Calculated properties

We ran r2SCAN meta-GGA on Zn at the Sn position (ZnSn) in trigonal Sn2Ga3PtCa3 (P31m, No. 157) (1 in 6) and found that its N(E) within ~0.4 eV of EF is 0.367 states/eV per atom.

When a neutral missing Pt atom (VPt) in hexagonal InPt3 (P63/mmc, No. 194) (24-atom cell) is calculated with HISS, the N(E) within ~0.4 eV of EF is 0.498 states/eV per atom.

When Ba2Pt5Au5 (Pmmm) is calculated with TM, the N(E) within ~0.4 eV of EF is 0.471 states/eV per atom.

We ran HSE06 hybrid DFT on rhombohedral Y8CTe3S3 (R-3m, No. 166) and found that its N(E) within ~0.4 eV of EF is 0.366 states/eV per atom.

We ran r2SCAN+SOC on hexagonal Al3NiTi2 (P63/mmc, No. 194) and found that its N(E) within ~0.4 eV of EF is 0.557 states/eV per atom, its maximum site-projected spin moment is 0.864 Bohr magnetons and its max. abs. orbital moment on a single atom is 0.016 Bohr magnetons.

We ran HSEsol on tetragonal Zr2La13Ca (P4/mmm, No. 123) (far pair) and found that its N(E) within ~0.4 eV of EF is 1.225 states/eV per atom.

When Pt substituting for Rh in CrRh3 (Pm-3m) (8.33% Pt) is calculated with r2SCAN meta-GGA, the N(E) within ~0.4 eV of EF is 1.008 states/eV per atom, the spin polarization ratio near the Fermi energy is 25.29 %, the total spin moment per cell is 7.437 Bohr magnetons and the maximum site-projected spin moment is 2.836 Bohr magnetons.

We ran r2SCAN meta-GGA on MgAg2Al2 (P-1) and found that its N(E) within ~0.4 eV of EF is 0.263 states/eV per atom.